Q: What does HSE06 give for NbVMo<sub>4</sub> (P2<sub>1</sub>/m, #11) ((001) plane strained biaxially by +2.4%)?
A: The calculated VBM–CBM gap is 0.00 eV.

Q: What does sX-LDA give for SeBr3 (Cm) (at 3 GPa)?
A: The calculated VBM–CBM gap is 1.99 eV.

Task: estimate the HSE06 result for Mg2ZrTiO6 (R3).
Answer: calculated VBM–CBM gap 5.34 eV

Task: estimate the HSE06 result for Cs<sub>2</sub>MoBr<sub>5</sub>I (I4mm, #107).
Answer: calculated VBM–CBM gap 1.13 eV

Q: What does HISS give for W<sub>2</sub>MoSiC<sub>4</sub> (P3m1, #156) ((0001) plane strained biaxially by -3%)?
A: The calculated VBM–CBM gap is 0.00 eV.

Task: estimate the PBEsol result for Ta<sub>2</sub>IrAl<sub>3</sub> (P6<sub>3</sub>/mmc, #194) (pressure: 16 GPa).
Answer: calculated VBM–CBM gap 0.00 eV

Task: estimate the LAK result for Sc<sub>2</sub>Ge<sub>2</sub>Te<sub>7</sub> (C2/m, #12).
Answer: calculated VBM–CBM gap 0.00 eV

Task: estimate the HSE06 result for Ca3Al3Si2TaO14 (P321).
Answer: calculated VBM–CBM gap 6.41 eV

Q: What does LDA give for La2Cr2C3 (C2/m)?
A: The calculated VBM–CBM gap is 0.00 eV.

Q: What does r²SCAN+SOC give for φ-AgIn<sub>2</sub> (I4/mcm, #140) (uniaxial strain ε = -0.75% along [001])?
A: The calculated VBM–CBM gap is 0.00 eV.
Measurements on unstrained AgIn2 (C16, I4/mcm) find a band gap of 0 eV (a metal, no gap).

Q: What does HSE06 give for K<sub>2</sub>HfHF<sub>5</sub> (Amm2, #38) (pressure: 4 GPa)?
A: The calculated VBM–CBM gap is 6.76 eV.

Task: estimate the rSCAN result for BaAl<sub>2</sub>SnO<sub>6</sub> (R-3, #148).
Answer: calculated VBM–CBM gap 4.22 eV

Task: estimate the DD-r²SCANH result for CO<sub>2</sub> (P4<sub>2</sub>/mnm, #136) (pressure: 1 GPa).
Answer: calculated VBM–CBM gap 11.76 eV

Task: estimate the evGW@r²SCAN result for SnGeSSe (Pm, #6).
Answer: calculated VBM–CBM gap 0.68 eV

Task: estimate the rev-vdW-DF2 result for Hf<sub>3</sub>RhMn<sub>2</sub>Al<sub>3</sub> (P-62m, #189).
Answer: calculated VBM–CBM gap 0.00 eV

Task: estimate the PBEsol result for Au<sub>6</sub>CdSb (Pmm2, #25).
Answer: calculated VBM–CBM gap 0.00 eV